Calculated properties

Cu_i in 3C-silicon carbide (space group No. 216) (charge +1, no free-carrier scattering) was studied in HSE06 (partly with r2SCAN force constants) + T-matrix and Boltzmann transport (remark: the same calculation in r2SCAN missed its lab check on dopants that give free carriers; the defect's scattering is probably a little low; may not be converged in the phonon mesh), where its threshold defect concentration (10% decrease in lattice thermal conductivity κ_lat, 300 K) equals 2.3e+18 cm^-3 and its threshold defect concentration (50% decrease in lattice thermal conductivity κ_lat, 300 K) equals 6.1e+19 cm^-3.